Simulation summary

| Formula | Symmetry | Method | Atomic volume [Å³/atom] |
|---|---|---|---|
| B$_{3}$C$_{3}$Mg$_{2}$ | P6$_{3}$/mcm, hexagonal | r2SCAN | 8.9 |
| Br$_{4}$Nb$_{3}$Se$_{8}$ | P$\bar{1}$, triclinic | r2SCAN+rVV10 | 26.5 |
| Ga$_{7}$O$_{48}$Pd$_{2}$Sc$_{23}$ | P1, triclinic | HSE06 | 11.4 |
| wurtzite aluminum phosphide | P6$_{3}$mc, hexagonal | r2SCAN | 20.6 |
| NiZr2Te4 | C2/m | r2SCAN | 29.7 |
| Ag$_{6}$CV$_{2}$ | R$\bar{3}$m, rhombohedral | r2SCAN | 15.2 |
| Zr3Ti2NiSb3 | P63/mcm | r2SCAN | 19.4 |
| Ag$_{3}$AlLaO$_{12}$Ta$_{3}$ | R$\bar{3}$c, rhombohedral | r2SCAN | 12.0 |
| Mo$_{2}$N$_{8}$Re$_{4}$V$_{3}$ | P31m, trigonal | r2SCAN | 10.2 |
| KNb$_{13}$O$_{33}$ | P1, triclinic | r2SCAN | 13.7 |
| K3SrY2Sc6Ni6Bi7Se3 | R3m | r2SCAN+rVV10 | 26.1 |
| Cs$_{5}$F$_{9}$O$_{6}$Ti$_{4}$ | P6$_{3}$/mmc, hexagonal | HSE06 | 16.1 |
| Re$_{4}$YZr | P6$_{3}$mc, hexagonal | r2SCAN | 17.9 |
| C$_{2}$GaInSnTa$_{4}$ | P3m1, trigonal | r2SCAN | 16.0 |
| Na$_{2}$SbScTe$_{4}$ | P2/m, monoclinic | r2SCAN+rVV10 | 29.8 |
| AlF$_{19}$H$_{20}$Mg$_{5}$O$_{21}$Zn$_{14}$ | P1, triclinic | r2SCAN | 8.8 |